Calculated properties

PBEsol run on Ag3CuSe2 [R-3m] finished: volume = 27.0 Å^3/atom
HSE06 run on CuAl₂PSe₂ [I-4m2] finished: volume = 21.4 Å^3/atom
PBEsol run on MgIn₂SiN₄ [I-42m] finished: volume = 12.9 Å^3/atom
EAM (force field) run on Ta₄CoCu₃Al₄ [Amm2], at a pressure of 10 GPa finished: volume = 14.1 Å^3/atom